Computed values

* the reaction SiH3N(CH3)2* → SiH2N(CH3)2* + H* on Si-terminated tetragonal MoSi2(112) precovered with 19.4 Mo per nm², 1.24 nm² cell: r2SCAN+rVV10//rev-vdW-DF2 (remark: the same calculation in rev-vdW-DF2 missed its lab check on clean surfaces' barriers; the surface itself rearranges; the layer rearranges into a lower form than its reference; the barrier may be far too high, as the top wasn't joined to the reactant; no saddle, as the path falls straight to the products; further bonds break past the saddle) E_max of the proposed path vs. gas-phase reactant -3.67 eV
* reaction Ti(CH3)2Cp2* → Ti(CH3)Cp2* + CH3* on Si-terminated C54-TiSi2(111) precovered with 8.8 Cl per nm², 1.82 nm² cell: RPBE//rev-vdW-DF2 (remark: the barrier may be far too high, as the path may not begin at the reactant's lowest pose; the surface itself rearranges; counts from the reactant's rearranged layer; the top may be too high, as its layer is in a higher form than the reactant's; may include a further rebuilding of the surface; any barrier to entering the layer is left out; no saddle, and the path may rise further) E_max of the proposed path vs. gas-phase reactant 1.65 eV
* AlCl3* → AlCl2* + Cl* on Co-precovered Al/Co-terminated CoAl(110) (17.6 Co/nm²), 0.91 nm² cell: optB88-vdW//rev-vdW-DF2 (remark: the same calculation in rev-vdW-DF2 missed its lab check on clean surfaces' barriers; no saddle was found on the path; further bonds break past the saddle) E_max of the proposed path vs. gas-phase reactant -2.00 eV
* the reaction BH3* → BH2* + H* on Ir(111) precovered with 1.9 hfac per nm², 1.61 nm² cell, hfac: hexafluoroacetylacetonate: RPBE//rev-vdW-DF2 (remark: any barrier to entering the layer is left out; no saddle was found on the path) E_max of the proposed path vs. gas-phase reactant -1.67 eV
* surface reaction Co(CH2CHCH2)(CO)3(a) → Co(CH2CHCH2)(CO)2(a) + CO(a) on Si-terminated CoSi2(111) with Cl preadsorbed at 8.1 atoms nm⁻², 1.49 nm² cell: r2SCAN+rVV10//rev-vdW-DF2 (remark: the same calculation in rev-vdW-DF2 missed its lab check on clean surfaces' barriers; the layer rearranges into a higher form than its reference, and a lower one may exist; the barrier may be far too high, as the top wasn't joined to the reactant; any barrier to entering the layer is left out; no saddle, as the path falls straight to the products) E_max of the proposed path vs. gas-phase reactant 0.03 eV
* the reaction Br2* → 2 Br* on Si-terminated tetragonal WSi2(112): optB88-vdW//rev-vdW-DF2 (remark: the same calculation in rev-vdW-DF2 missed its lab check; no saddle, as the path falls straight to the products; a reactant or product has no intact minimum) E_max of the proposed path vs. gas-phase reactant -1.40 eV
* cleavage of Si2Cl6* into SiCl2SiCl3* + Cl* on a NbSi2(10-12) slab terminated by Si and pre-covered by 6.5 CH3 per nm², 1.53 nm² cell: RPBE//rev-vdW-DF2 (remark: the surface itself rearranges; the layer rearranges into a higher form than its reference, and a lower one may exist; may include a further rebuilding of the surface; any barrier to entering the layer is left out; no saddle, and the path may rise further) E_max of the proposed path vs. gas-phase reactant 3.40 eV